DFT results

[SCAN+rVV10] PdS2Br6 in P-1, No. 2 (remark: doubtful): direction-averaged hole mass mh (harmonic mean) = 1.519 m₀
[MVS] SiSe2 in P6322: direction-averaged hole mass mh (harmonic mean) = 0.775 m₀
[WC] Cs2TlCl5 in I4mm, No. 107: direction-averaged hole mass mh (harmonic mean) = 2.493 m₀
[WC] NaAgTlAlS4 in I-4, No. 82: direction-averaged hole mass mh (harmonic mean) = 1.217 m₀
[MGGAC] Sr2OTe in P4/nmm, at 4 GPa: direction-averaged hole mass mh (harmonic mean) = 0.765 m₀, optical transition energy (median) = 6.905 eV
[GGA-PBEsol] Mg3Zn3S2Se4 in Cm, No. 8: direction-averaged hole mass mh (harmonic mean) = 0.465 m₀
[r2SCAN+D3(BJ)] PbRuO3 in P21/m, No. 11, 4 GPa: direction-averaged hole mass mh (harmonic mean) = 0.507 m₀
[vdW-DF-cx] Ca3In2O6 in I4/mmm, No. 139: direction-averaged hole mass mh (harmonic mean) = 0.903 m₀
[WC] titanium orthosilicate (TiSiO4) in Cmmm, No. 65: direction-averaged hole mass mh (harmonic mean) = 1.717 m₀
[WC] Sr5PbSe6 in P-31m: direction-averaged hole mass mh (harmonic mean) = 0.575 m₀
[r2SCAN+rVV10] Tl2MnSiTe4 in I-42m: direction-averaged hole mass mh (harmonic mean) = 0.569 m₀, largest on-site spin moment = 4.483 μB
[mTASK] Ba2GaTaO6 in Fm-3m, No. 225 (remark: doubtful): direction-averaged hole mass mh (harmonic mean) = 1.332 m₀
[WC] Zn2MoO4 in C2/c, No. 15, -1.2% [010] uniaxial strain: direction-averaged hole mass mh (harmonic mean) = 0.314 m₀
[r²SCAN] Ga2STe2 in Imm2, +1.5% biaxial strain in the (100) plane: direction-averaged hole mass mh (harmonic mean) = 0.445 m₀, energy difference ΔE with respect to the unstrained lattice = 2.526 meV per atom, mean in-plane normal stress in the tension-positive convention = 1.001 GPa
[TASK] C10H12N4O5Te in P1: direction-averaged hole mass mh (harmonic mean) = 5.012 m₀
[SCAN] PbGe3O8 in C2/m, No. 12, -0.8% [010] uniaxial strain: direction-averaged hole mass mh (harmonic mean) = 1.459 m₀